{"formula": "orthorhombic La2In2Ge", "sg": "Cmcm", "xc": "r²SCAN", "n(In 5p) per atom summed over filled states": 2.1, "In 5p-band center vs. E_F (occupied states) [eV]": -2.44, "n(Ge 4s) per atom summed over filled states": 1.3, "Ge 4s-band center vs. E_F (occupied states) [eV]": -8.37, "n(Ge 4p) per atom summed over filled states": 2.9, "Ge 4p-band center vs. E_F (occupied states) [eV]": -2.19}